DFT results

1. zinc-blende BP (space group F-43m), +0.75% equibiaxial strain in (110): GFN1-xTB (tight binding) (remark: doubtful) electron effective mass 0.52 m₀; vs experiment: unstrained BP (zincblende, F-43m): electron mass 0.67 m_e (300 K)
2. TiWN2 (space group P-6m2): DFT-PBEsol (remark: doubtful) phonon-induced electrical resistivity parallel to the basal plane at 300 K 22.98 μΩ·cm, phonon-limited resistivity along the c axis at 300 K 70.27 μΩ·cm, λe-ph 0.118, average distance an electron travels between collisions at 300 K 13.80 nm
3. antifluorite Li2Se (space group Fm-3m): HSE06@PBE calculated E_gap 3.79 eV
4. ScB2C2 (space group P4/mbm): DFT-PBEsol ΔHf -0.42 eV atom⁻¹
5. In2AlP2As (space group I-4m2): DFT (LDA) aggregate shear-wave velocity VS 2.775 km s⁻¹, Debye temperature from elastic constants 320.8 K
6. D022 TiAl3 (space group I4/mmm): PET-OMAD-S (machine-learned potential) average volume per atom 15.6 Å^3/atom
7. ordered Sc0.5Al0.5N (space group P-4m2), +0.75% equibiaxial strain in (100): DFT-PBEsol length of lattice vector c 4.683 Å, density 3.339 g/cm3, mean nearest-neighbour distance 1.972 Å, smallest first-neighbour distance of aluminum 1.934 Å, distance from Al to its farthest first-shell neighbor 1.945 Å, strain perpendicular to the (100) plane -0.511 %
8. β-LiAl (space group Fd-3m), [110] axis strained uniaxially by -2%: PET-OMat-S (machine-learned potential) average volume per atom 15.8 Å^3/atom